DFT results

Calculations on a regular C-C bond with added F near the interface of SiO2 on the polar faces of 4H-SiC (model 4) (1.1 Å from the SiO₂/4H-SiC(0001) Si-face interface (interface 1), on the 4H-SiC side) with HSE (remark: one site in one model; the passivant doesn't stay bonded at the defect; the defect moves or rebonds away from this site; this method missed its lab check) yield an isotropic C-13 hyperfine coupling of the atom with the most spin (charge state 0) of 178.1 MHz.